compound	space group	system	functional	calculated band gap [eV]
BTe	Fmm2	-	r2SCAN+rVV10	1.50
W₂MoSe₃STe₂	P1	17% unlike-species pairs, Cm ordering	evGW0@r2SCAN	1.42